Simulation summary

At the RPBE ΔSCF on r²SCAN+rVV10 geometries level, a Cu atom (bonded to 2 N; one of 2 alike) of gaseous (N,N'-diisopropylacetamidinato)copper dimer ([Cu(iPr-amd)]2) (isolated molecule) (remark: its lab check passed, but lacked some of these elements; less sure for a transition metal in a compound) shows a core-level Cu 2p3/2 binding-energy shift (relative to Cu bonded to 2 O and 2 C in gaseous Cu(hfac)(vtms)) of -2.14 eV.

At the HSE06 ΔSCF on r²SCAN+rVV10 geometries level, a surface Cu atom (bonded to O, and to Cl of the adsorbate; 0.6 Å below the adsorbate-free surface's top heavy atom) beside reacted HCl (split into Cl (on Cu) and H (on O)) on bare Cu2O(111) (coverage 0.81 per nm²) (remark: its lab check passed, but had no case like this; another termination may be more stable; the surface is metastable, as it has a lower form; includes a rearrangement of the slab; other products may be lower; less sure for a transition metal in a compound) shows a copper 2p3/2 core-electron binding energy shift (ΔCEBE) from the same level in the substrate of 0.20 eV.